First-principles data

Calculations on C on Cl's site in free-standing monolayer ZrNCl (β) with DFT-HSE06 (remark: such values missed their lab check) yield a (2+/+) level relative to the valence band maximum of 0.67 eV, a (2+/+) level's depth below the conduction band minimum of 2.22 eV, a defect level ε(+2/+1) with respect to the vacuum level of -6.76 eV, a (+/0) level relative to the valence band maximum of 2.06 eV, a (+/0) level's depth below the conduction band minimum of 0.83 eV and a defect level ε(+1/0) with respect to the vacuum level of -5.37 eV. Calculations on an antimony dopant on a selenium site in ordered ZnSe0.25S0.75 (space group P-43m) (ordered phase of the alloy) with DFT-HSE06 (remark: a charge may not be stable; an unsure finite-size correction; the host's gap may be too narrow; not checked against measurements) yield a (5+/+) level relative to the valence band maximum of 0.15 eV and a (5+/+) level's depth below the conduction band minimum of 2.89 eV. Calculations on Si on Pb's site in Pb2ZrTiO6 (space group R3m) (on the 3a site with 9 O neighbours at a mean 2.77 Å) with DD-RSH-CAM yield a (2+/0) level relative to the valence band maximum of 3.17 eV and a (2+/0) level's depth below the conduction band minimum of 1.21 eV. With DFT-HSE06, we obtain for the nitrogen vacancy in β-silicon nitride (lowest-energy configuration for each charge state) (remark: its two charges lie on unlike sites or axes; not checked against measurements) a (0/-) level relative to the valence band maximum of 3.00 eV, a dε(0/-1)/dP, referenced to the VBM of -4 meV/GPa and a pressure coefficient of E_C − ε(0/-1) of 18 meV/GPa. With r2SCAN+rVV10, we obtain for Al-for-W substitution in a freestanding 2H-phase WSe2 monolayer (remark: such values missed their lab check) a (-/2-) level relative to the valence band maximum of 1.80 eV, a (-/2-) level's depth below the conduction band minimum of -0.10 eV and a defect level ε(-1/-2) with respect to the vacuum level of -3.55 eV. With r2SCAN+rVV10+SOC, we obtain for C on Sb's site in free-standing monolayer antimonene (buckled honeycomb) (remark: such values missed their lab check) a (+/0) level relative to the valence band maximum of -0.57 eV, a (+/0) level's depth below the conduction band minimum of 1.80 eV, a defect level ε(+1/0) with respect to the vacuum level of -5.37 eV, a (0/-) level relative to the valence band maximum of 1.05 eV, a (0/-) level's depth below the conduction band minimum of 0.19 eV and a defect level ε(0/-1) with respect to the vacuum level of -3.76 eV. Calculations on a vacancy of As beside a vacancy of As in free-standing monolayer arsenene (buckled honeycomb) with dielectric-dependent range-separated hybrid r2SCAN (remark: a lower state was found; such values missed their lab check) yield a (0/-) level relative to the valence band maximum of 2.29 eV, a (0/-) level's depth below the conduction band minimum of 0.79 eV and a defect level ε(0/-1) with respect to the vacuum level of -4.00 eV. With DD-RSH-CAM, we obtain for Ce on Li's site in ferroelectric LiNbO3 (space group R3c) (remark: less sure for a partly filled d or f shell; not checked against measurements) a (3+/2+) level relative to the valence band maximum of 3.75 eV, a (3+/2+) level's depth below the conduction band minimum of 2.54 eV, a (2+/+) level relative to the valence band maximum of 5.11 eV and a (2+/+) level's depth below the conduction band minimum of 1.19 eV. Calculations on a rhenium dopant on a hafnium site in baddeleyite-type hafnium oxide (M_tot = 2 μ_B at q = -1, M_tot = 3 μ_B at q = -2) with DD-r2SCAN (remark: one charge is never the lowest (negative U); the spin is unsure) yield a (-/2-) level relative to the valence band maximum of 5.60 eV and a (-/2-) level's depth below the conduction band minimum of 0.98 eV. With DD-PBE0 on r2SCAN geometries, we obtain for one La atom dissolved in the fluorosilicate dielectric (SiOF) with 7% F (ground-state site in each structural model, averaged over models) (remark: not checked against measurements; the glass is a bond-switching model) a (3+/+) level relative to the valence band maximum of 5.34 eV and a (+/0) level relative to the valence band maximum of 8.09 eV. Experiment gives GaAs (F-43m) a defect level above the valence band of 0.16 eV (for Co, single acceptor (0/-)). Calculations on a cobalt dopant on a gallium site in zinc-blende gallium arsenide (space group F-43m) with r2SCAN with HSE06 band edges (remark: spin-orbit coupling matters here, and is left out; less sure for a partly filled d or f shell; this method missed its lab check) yield a (0/-) level relative to the valence band maximum of 0.19 eV and a (0/-) level's depth below the conduction band minimum of 1.17 eV. With PBEsol on r2SCAN geometries, we obtain for interstitially incorporated Ca in amorphous SiO2 (ground-state site in each structural model, averaged over models) (remark: not checked against measurements; a learned potential made the glass) a (2+/0) level relative to the valence band maximum of 3.43 eV. With rev-vdW-DF2, we obtain for Nb substitution at W paired with a neighbouring H adatom, free-standing 2D 2H-WS2 (remark: the same atoms are lower as another defect; such values missed their lab check) a (0/-) level relative to the valence band maximum of 2.00 eV, a (0/-) level's depth below the conduction band minimum of -0.13 eV and a defect level ε(0/-1) with respect to the vacuum level of -3.93 eV. Calculations on an extra In atom in amorphous SiO2 of low density (mean over cells' lowest sites) with r2SCAN+rVV10 on r2SCAN geometries (remark: not checked against measurements; the glass is a bond-switching model; inside a band) yield a (2+/+) level relative to the valence band maximum of -0.26 eV. With dielectric-dependent range-separated hybrid r2SCAN, we obtain for an adatom of Ni on free-standing monolayer GaSe (remark: the defect holds the carrier little better than the perfect sheet does; the same atoms are lower as another defect; such values missed their lab check) a (-/2-) level relative to the valence band maximum of 3.82 eV, a (-/2-) level's depth below the conduction band minimum of -0.08 eV and a defect level ε(-1/-2) with respect to the vacuum level of -2.97 eV. With r2SCAN with HSE06 band edges, we obtain for interstitial Pd in MgO (space group Fm-3m) (remark: a lower state may be missing; less sure for a partly filled d or f shell; an unsure finite-size correction; the host's gap may be too narrow) a (3+/2+) level relative to the valence band maximum of 0.51 eV and a (3+/2+) level's depth below the conduction band minimum of 6.03 eV.